{"compound": "MoW2N3", "space_group": "P-62c, no. 190", "system": "+2% biaxial strain in the (11-20) plane", "method": "vdW-DF", "mean density of states in a window of roughly ±0.4 eV centred on E_F [states/eV per atom]": 0.460}